First-principles data

TASK run on sodium metatantalate in #148 finished: calculated difference between the minimum direct gap and the fundamental gap with the TASK functional = 0.01 eV
TASK run on HfOS in P213 finished: calculated difference between the minimum direct gap and the fundamental gap with the TASK functional = 0.74 eV